DFT results

We ran PBEsol on hexagonal Y3NiLiCuAl3 in P-62c and found that its DOS near EF (about ±0.4 eV) is 0.792 states/eV per atom and its mixing enthalpy with respect to P-62m Y3NiCu2Al3 and P-62m Y3NiLi2Al3 is 7.754 meV atom⁻¹.